Computed values

crystal; symmetry; method; remark; electron effective mass [mₑ]
Cd2 Si1 Te4; I-42m; PBEsol; doubtful; 0.16
Mg1 Pb2 Se5 Zn2; I-4m2; PBEsol; -; 1.37
Cs1 H1 Se1; R3m; mTASK; -; 0.79
Bi1 Cs2 Li4 Sb1; Pmm2; LDA (VWN); -; 0.16
Li2Nb2Se3O; P3m1; MS-PBEl; -; 0.59
Ba2 La2 O2 S3; C2/m; LDA; -; 0.70
Ag2 Br6 Te1; R-3; HSE06+D3(BJ); -; 1.81
I2 K2 Na1 O1 Rb1; I4mm; rSCAN; -; 0.35